First-principles data

DFT-HSE06 gives neutral V_Pt in W₂IrPt (P4/mmm) (36-atom cell, from the pure elements) (remark: doubtful: it includes the strain energy of another functional's geometry) an energy of formation of 3.55 eV.
DFT (LDA) predicts that MgBi₂ (C2/m) has an E_f of -0.06 eV per atom.
DFT-HSE06 predicts that Cd₇ZnTe₈ (P3m1) has a lattice constant a of 4.596 Å and a lattice constant c of 30.23 Å.
r2SCAN+rVV10 predicts that neutral Oᵢ in SnGeSe₂ (P2₁/c) (32-atom cell, from the pure elements) has an energy of formation of -1.24 eV.
AM05 predicts that a neutral Cu interstitial in Ga3Al3P4As2 (P-4m2) (24-atom cell, from the pure elements) (remark: doubtful: it includes the strain energy of another functional's geometry) has an energy of formation of 1.68 eV.
DFT-PBEsol gives the (100) surface of NiTi (P21/m) (11.3 Å film) an average nearest-neighbour interatomic distance of 2.464 Å, an extent of the slab's atomic coordinates along the surface normal of 9.855 Å and a shortest interatomic distance d_min of 2.431 Å.
MACE-MPA-0 (machine-learned potential) predicts that neutral V_Se (site 7 of 7) in WMo₃Se₇Te (Pm) (24-atom cell, from the pure elements) (remark: doubtful: it includes the strain energy of another functional's geometry) has an energy of formation of 2.53 eV.
DFT-r2SCAN predicts that In₃Ag₅ (Amm2) has an electronic DOS in a window of about ±0.4 eV centered on the Fermi energy of 0.253 states/eV per atom and a mixing enthalpy (reference states: Ag and In, both in space group P63/mmc) of -43.90 meV/atom.
DFT-HSE06 predicts that Lu_Hf (site 2 of 2) in hafnium(IV) nitride (Hf₃N₄) (C2/m) (1 in 12) (remark: doubtful) has a total spin moment per cell of 0.996 μB.
DFT-r2SCAN predicts that neutral V_Ga (site 3 of 6) in Ga₆AlSb₇ (P1) (28-atom cell, from the pure elements) has an energy of formation of 2.52 eV.
DFT-HSE06 predicts that KTmS₂ (R-3m) has a magnetization M of 0.50 μ_B/atom.
DFT (LDA) gives a sheet of HBiSe₂O₆ (Cc) (3 layers) (remark: doubtful) a VBM depth below vacuum of 5.83 eV.
HISS gives the (001) surface of SrAuP (P213) (9.8 Å film) a computed Eg of 0.74 eV.
r2SCAN+SOC predicts that RaAg₂SnSe₄ (I222) (remark: doubtful: it includes the strain energy of another functional's geometry) has an E_f of -0.85 eV per atom.
HSE06+D3(BJ) predicts that a sheet of TaTi₂Sn₂Se₁₀ (C2/m) (1 layer) (remark: doubtful: the cells may differ in a second way, such as a distortion that only some of them made, so their differences needn't come from the stated change) has an electronic DOS in a window of about ±0.2 eV centered on the Fermi energy of 0.246 states/eV per atom.
BEEF-vdW gives the (001) Hf₂IrPd surface (C2/m) (19.9 Å film) (remark: doubtful: it includes the strain energy of another functional's geometry) a γ_surf of 1.88 J/m^2.
DFT-r2SCAN gives the (110) Ti₃CrRu₄ surface (P4/mmm) (6.4 Å film) a vacuum work function of 4.65 eV.
PBEsol+SOC predicts that the (100) surface of CeCuOTe (P4/nmm) (6.0 Å film) has a γ_surf of 0.73 J/m^2.
HISS gives the (100) surface of LuCo2Ge2 (I4/mmm) (7.7 Å film) (remark: doubtful: it includes the strain energy of another functional's geometry) a γ_surf of 2.27 J/m^2.
r2SCAN+SOC gives a neutral Y-on-Pd antisite (site 3 of 4) in YTi2Pd9 (P4/mmm) (24-atom cell) an electronic DOS in a window of about ±0.4 eV centered on the Fermi energy of 0.448 states/eV per atom.
vdW-DF3-opt1 gives neutral Ag_Ca in SrCaAgBi (F-43m) (32-atom cell, from the pure elements) an energy of formation of 1.90 eV.
DFT-HSE06 predicts that a sheet of Sr₂CaI₆ has a computed largest eigenvalue gap in the neighborhood of the Fermi level of 5.275 eV and a computed occupied-unoccupied gap of 5.275 eV.
PET-OMat-S (machine-learned potential) predicts that CoNiCu3 (Cm) has a bulk modulus B0 of 165 GPa.
DFT-PBEsol predicts that Cd substituting for Sc (site 2 of 2) in Sc2PbHfO6 (R3) (1 in 8) has a total spin moment per cell of 0.926 μB and a maximum spin magnetic moment on a single atom of 0.144 μB.